Simulation summary

We ran LDA on YScInN3 (I4mm, tetragonal) and found that its hole mass (harmonic mean over directions) is 0.379 m_e.

We ran PBE on Cs2PdC2 (P-3m1, trigonal) (at a pressure of 1 GPa) and found that its change in volume is -4.194 %.